{"formula": "MoO3", "sg": "P212121", "xc": "HSE06, of the electrons alone, at long wavelengths", "birefringence": 0.250, "real part of the refractive index": 2.217, "measured": "MoO3 (Pnma): refractive index = 2.3"}
{"formula": "tetragonal Be5PoTe4", "sg": "I-4m2", "case": "temperature: 300", "xc": "r2SCAN+rVV10", "κ_ph ∥ c (300 K, BTE, r2SCAN) [W/m·K]": 22.40}
{"formula": "cubic Hf2ZrN4", "sg": "Fd-3m", "xc": "r2SCANh", "calculated bandgap [eV]": 1.8}
{"formula": "cubic CePd3Se4", "sg": "Pm-3n", "xc": "r2SCAN", "density ρ [g/cm3]": 7.36, "energy above the convex hull of competing phases [meV per atom]": -20, "atomisation energy per atom [eV/atom]": 4.26, "DOS(E_F) [per eV per atom]": 0.46}
{"formula": "cubic Mg3NbN3F", "sg": "Pm-3m", "xc": "r2SCAN", "density ρ [g/cm3]": 4.61, "energy above the convex hull of competing phases [meV per atom]": 74, "atomisation energy per atom [eV/atom]": 4.95, "DOS(E_F) [per eV per atom]": 0.15}
{"formula": "tetragonal FeNi2Pt", "sg": "P4_2/mmc", "xc": "phonons alone in PBEsol, with the spins held in order, at 300 K", "electron MFP for e-ph scattering ℓ_e-ph(300 K) [nm]": 35.5, "resistivity due to electron-phonon scattering at 300 K [μΩ cm]": 4.47}
{"formula": "tetragonal CsFe2As2", "sg": "I4/mmm", "xc": "r2SCAN", "density ρ [g/cm3]": 5.40, "energy above the convex hull of competing phases [meV per atom]": -83, "atomisation energy per atom [eV/atom]": 3.56}
{"formula": "orthorhombic Pt2IrTeSe5", "sg": "Pnma", "xc": "r2SCAN", "cutoff MFP giving half of the total lattice thermal conductivity at 300 K by the BTE with the r2SCAN meta-GGA [nm]": 115.2, "isotopically pure average lattice thermal conductivity at 300 K (r2SCAN, BTE) [W/m·K]": 22.40, "4-phonon to total scattering rate ratio for heat-carrying modes (phonon BTE, r2SCAN, 300 K) [%]": 5.8}
{"formula": "Mg3W3Si4O10S6F2", "sg": "Cm", "case": "temperature: 300", "xc": "Boltzmann equation in the hybrid HSE06+D3", "average lattice thermal conductivity at 300 K from the Boltzmann transport equation (HSE06) [W/m·K]": 41.84, "mean relative phonon linewidth at 300 K (BTE, HSE06) [%]": 0.69, "relative coherence contribution to the lattice thermal conductivity at 300 K (BTE, HSE06) [%]": 1.81}
{"formula": "trigonal GeSiAs2", "sg": "P3m1", "xc": "HSE06 with spin-orbit coupling where it matters, averaged at 300 K, over all directions", "average hole effective mass (HSE06) [m0]": 0.24}
{"formula": "rhombohedral SnAs2Te4", "sg": "R-3m", "xc": "r2SCAN+rVV10", "density ρ [g/cm3]": 6.35, "atomisation energy per atom [eV/atom]": 2.86}
{"formula": "KOCN", "sg": "R3m", "xc": "HSE06", "calculated bandgap [eV]": 5.8}
{"formula": "rhombohedral Li2Mg12ScAlO16", "sg": "R-3m", "xc": "r2SCAN", "magnetization M [μB/atom]": 0.0}
{"formula": "SrOs2O6", "sg": "P-31m", "xc": "HSE06", "calculated smallest direct band-gap energy E_g,dir [eV]": 2.47, "calculated electronic band gap E_g with SOC included [eV]": 2.22}
{"formula": "MgBe3GeN4", "sg": "P3m1", "case": "(11-20) surface", "xc": "r2SCAN", "specific surface energy [J/m^2]": 1.9}
{"formula": "cubic Nb6GaAs", "sg": "Pm-3", "xc": "r2SCAN with the coupling to phonons", "Sommerfeld constant γ from r2SCAN [mJ/(mol K²)]": 66.13}